{"formula": "rutile-phase TiO2 containing 2 Al in place of Ti and 1 vacant O site per 16 formula units", "case": "lowest arrangement found, (100) film at 0% biaxial strain, space group Fmm2", "xc": "HSE06 on r2SCAN+rVV10 geometries", "remark": "not checked against measurements; functionals give different space groups", "theoretical band gap [eV]": 3.51}
{"formula": "the 180° domain wall on (10-10) in wurtzite ZnO", "case": "the zigzag inversion boundary IDB*, at -2% biaxial strain across the polar axis", "xc": "r2SCAN+rVV10", "remark": "not checked against measurements; small changes of the gap are unreliable", "theoretical band gap (of a single domain, on the supercell's k-mesh) [eV]": 1.19, "theoretical band gap (with the walls, on the supercell's k-mesh) [eV]": 1.17, "ΔE_VBM relative to a single domain [eV]": 0.06, "CBM relative to the single-domain CBM [eV]": 0.04}
{"formula": "Hf0.5Zr0.5O2:Ca (Pca2₁, 3.12% cation-site substitution, 1.56% of O sites vacant for charge balance)", "case": "(111) epitaxial film, biaxial strain of +1%, alloy modelled by one Zr16Hf15CaO63 SQS, spatially uniform switching where the spacer layers turn polar and the polar layers turn into spacers", "xc": "HSE06 on r2SCAN+rVV10 geometries", "theoretical band gap (at the transition state) [eV]": 5.47}
{"formula": "rutile cell of 8 TiO2 formula units in which 2 Ga and 2 Ta occupy Ti sites", "case": "lowest in energy of the arrangements tried, relaxed to σ_ij = 0, Cm space group", "xc": "r2SCAN+rVV10", "remark": "not checked against measurements", "theoretical band gap [eV]": 2.48}
{"formula": "Sc:Hf0.5Zr0.5O2, monoclinic P21/c, with Sc on 6.25% of cation sites, compensating V_O on 1.56% and uncompensated V_O on 1.56% of O sites", "case": "0 GPa, Hf15Zr15Sc2O62 quasirandom supercell, single configuration", "xc": "PBEsol", "remark": "not checked against measurements", "theoretical band gap (counting any defect levels) [eV]": 1.37}
{"formula": "tetragonal (P42/nmc) Hf0.5Zr0.5O2:Ga with Ga at a cation-site fraction of 18.8% and compensating V_O at an O-site fraction of 4.69%", "case": "0 GPa, Hf13Zr13Ga6O61 quasirandom supercell, single configuration", "xc": "r²SCAN", "remark": "not checked against measurements; the tetragonal cell is distorted, and is tetragonal only on average", "theoretical band gap (counting any defect levels) [eV]": 4.31}
{"formula": "tetragonal (P42/nmc) ZrO2", "case": "clamped to the polar phase's (101) plane at 0% biaxial strain, in its own lowest orientation", "xc": "HSE06 on r2SCAN+rVV10 geometries", "remark": "not checked against measurements", "theoretical band gap [eV]": 5.72}
{"formula": "polar orthorhombic (Pca21) ZrO2 with La on 3.12% of the cation sites and Ta on 3.12% of the cation sites", "case": "stress-free, one quasi-random Zr30LaTaO64 cell, uniform polarization reversal with oxygen crossing the cation planes, through Pbcm", "xc": "HSE06 on r2SCAN+rVV10 geometries", "theoretical band gap (at the transition state) [eV]": 5.22}
{"formula": "tetragonal (P42/nmc) ZrO2:Sr with Sr at a cation-site fraction of 3.12% and compensating V_O at an O-site fraction of 1.56%", "case": "film constrained in plane to the (111) net of the polar phase, biaxially strained by -2%, own lowest-energy orientation, alloy modeled by one Zr31SrO63 SQS", "xc": "HSE06 on r2SCAN+rVV10 geometries", "remark": "not checked against measurements", "theoretical band gap (counting any defect levels) [eV]": 5.63}
{"formula": "gadolinium-doped AlN, hexagonal BN-like polymorph with planarity enforced, 33.3% cation-site doping", "case": "in-plane cell vectors of the wurtzite phase's (0001) plane scaled by 0% biaxial strain, one special quasi-random Al32Gd16N48 cell", "xc": "HSE06 on r2SCAN+rVV10 geometries", "remark": "this method missed its lab check; 4f levels left out", "theoretical band gap (counting any defect levels) [eV]": 2.64}
{"formula": "8-formula-unit anatase TiO2 supercell with 1 Sn substituted for Ti", "case": "epitaxial (001) film, +2% in-plane biaxial strain, P2 symmetry", "xc": "DD-PBE0 on r2SCAN+rVV10 geometries", "remark": "not checked against measurements", "theoretical band gap [eV]": 3.46}
{"formula": "antipolar orthorhombic (Pbca) Hf0.5Zr0.5O2 with Y on 6.25% of the cation sites and compensating vacancies on 1.56% of the O sites", "case": "clamped to the polar phase's (111) plane at -1% biaxial strain, in its own lowest orientation, one quasi-random Hf15Zr15Y2O63 cell", "xc": "LDA", "remark": "not checked against measurements", "theoretical band gap (counting any defect levels) [eV]": 3.43}